Calculated properties

HSE06 predicts that Mg₂HgCd₃S₃Te₃ (P31m) has a hole mass (harmonic mean over directions) of 0.372 m_e and an energy of mixing from MgCdSTe and HgCdSTe in the P3m1 structure of -0.349 meV/atom. LMBJ gives Cs₂Rb₂Au₂HCl (P2/m) a hole mass (harmonic mean over directions) of 1.268 m_e. rSCAN gives K₂TlAsCl₆ (R3) a hole mass (harmonic mean over directions) of 0.410 m_e. mBEEF predicts that CsAgMgTe₂ (I4̄m2) (remark: doubtful) has a hole mass (harmonic mean over directions) of 0.582 m_e. r2SCAN gives Sr₂ScO₃Cl (P4/nmm) a hole mass (harmonic mean over directions) of 1.706 m_e. r²SCAN+D3(BJ) predicts that POCl (P4/nmm) has a hole mass (harmonic mean over directions) of 0.701 m_e. r2SCAN gives CaYCuS₃ (C2/m) (remark: doubtful) a hole mass (harmonic mean over directions) of 0.600 m_e. r2SCAN predicts that B₄AsP₃ (P4̄3m) has a hole mass (harmonic mean over directions) of 0.260 m_e, a shear modulus (Hill average) of 164.3 GPa, a Young's modulus (Hill average) of 369.0 GPa, a highest zone-centre vibration of the computed cell of 796.4 cm⁻¹, an energy of mixing from BP and BAs in the F-43m structure of 12.43 meV/atom and a Poisson's ratio (Hill average) of 0.123. r2SCAN predicts that ZrPt₂O₆ (P3̄1m) (remark: doubtful: two programs disagree under PBEsol) has a hole mass (harmonic mean over directions) of 2.223 m_e. LDA gives KTaF₆ (Fm3̄m) (remark: doubtful) a hole mass (harmonic mean over directions) of 8.890 m_e. rVV10 gives NiO₂F₂ (P1̄) (remark: doubtful) a hole mass (harmonic mean over directions) of 4.250 m_e. LDA predicts that BaCaW₂O₈ (I4̄) (remark: doubtful) has a hole mass (harmonic mean over directions) of 2.424 m_e. LDA predicts that Bi₂SO₆ (Ccce) (remark: doubtful) has a hole mass (harmonic mean over directions) of 1.787 m_e. HISS predicts that Sr₂Ca₂Mg₂As₃P (Cm) has a hole mass (harmonic mean over directions) of 0.376 m_e and an energy of mixing from SrCaMgP2 and SrCaMgAs2 in the Cmc21 structure of 2.776 meV/atom. LDA gives Ba4SbCl5 (Immm) a hole mass (harmonic mean over directions) of 0.561 m_e. r2SCAN predicts that Ge₃Si₇ (Imm2) has a hole mass (harmonic mean over directions) of 0.191 m_e. PBEsol gives KTlSeS (Ima2) a hole mass (harmonic mean over directions) of 0.918 m_e, a shear modulus (Hill average) of 12.37 GPa, a Young's modulus (Hill average) of 31.37 GPa, a highest zone-centre vibration of the computed cell of 268.3 cm⁻¹, an energy of mixing from KTlSe2 and KTlS2 in the I4/mcm structure of 5.222 meV/atom and a Poisson's ratio (Hill average) of 0.268. PBEsol predicts that Ca₄Po₃Te (Pm3̄m) has a hole mass (harmonic mean over directions) of 0.233 m_e, a shear modulus (Hill average) of 22.73 GPa, a Young's modulus (Hill average) of 56.62 GPa, a highest zone-centre vibration of the computed cell of 162.6 cm⁻¹, an energy of mixing from CaPo and CaTe in the Fm-3m structure of 4.388 meV/atom and a Poisson's ratio (Hill average) of 0.245. WC gives Ca₃Zn₃BiP₂H₃ (R3) a hole mass (harmonic mean over directions) of 0.345 m_e. r²SCAN+D3(BJ)-ATM gives Sr2CuInO3S (P4/nmm) a hole mass (harmonic mean over directions) of 1.154 m_e. optB86b-vdW predicts that SrMg2H6 (P4/mmm) has a hole mass (harmonic mean over directions) of 0.617 m_e, a shear modulus (Hill average) of 24.37 GPa, a Young's modulus (Hill average) of 61.61 GPa, an elastic constant C11 of 84.16 GPa and an elastic constant C12 of 9.76 GPa. GAM gives SrSc₂Te₄ (P2/m) a hole mass (harmonic mean over directions) of 0.290 m_e, a shear modulus (Hill average) of 17.66 GPa, a Young's modulus (Hill average) of 43.94 GPa, a highest zone-centre vibration of the computed cell of 217.9 cm⁻¹, a Poisson's ratio (Hill average) of 0.244 and a longitudinal speed of sound in a polycrystal of 3.378 km/s. PBEsol predicts that Na4OCl2 (I4/mmm) (remark: doubtful) has a hole mass (harmonic mean over directions) of 2.436 m_e. PBEsol predicts that Y₂CuAgSe₄ (Cm) has a hole mass (harmonic mean over directions) of 0.360 m_e, a shear modulus (Hill average) of 22.21 GPa, a Young's modulus (Hill average) of 58.21 GPa, a highest zone-centre vibration of the computed cell of 215.0 cm⁻¹, an energy of mixing from YCuSe2 and YAgSe2 in the C2/m structure of 19.61 meV/atom and a Poisson's ratio (Hill average) of 0.310.